First-principles data

r²SCAN run on B on Si's site with added H near the interface of Si4O5N2 on Si(001), 1.1 Å into the Si from interface 1 (remark: one site in one model; one charge is only metastable; the same calculation in HSE06 missed its lab check) finished: energy of the +2/0 charge transition level above the valence-band maximum of silicon = -0.52 eV
HISS run on interstitial O near the interface of HfO2/SiO2 on Si(001), 0.1 Å into the amorphous SiO2 from interface 2, the first interface of SiO2 with HfO2, bonded to 1 Hf + 1 O + 1 Si at charge 0, bonded to 1 Hf + 1 Si at charge -2 (remark: one site in one model; one charge is only metastable; its depth differs with its charge; the same calculation in HSE06 missed its lab check) finished: energy of the 0/-1 charge transition level above the valence-band maximum of silicon = -0.33 eV